DFT results

Crystal & Symmetry & Case & Theory & μn (photodiode) [cm²/(V s)] & Hole drift mobility in the photodiode [cm²/(V s)] \\
\hline
BaInP2N5 & P212121 & wavelength: 248, thickness: 2000, diameter: 50, bias: 3, gap: HSE06, bands: semilocal & AMSET (on r2SCAN's bands) & 32.2 & 1.0 \\
orthorhombic Ca2In2O5 & Cmcm, #63 & wavelength: 248, thickness: 2000, diameter: 80, bias: 5, gap: HSE06, bands: semilocal & AMSET (on r2SCAN's bands) & 88.8 & 3.0 \\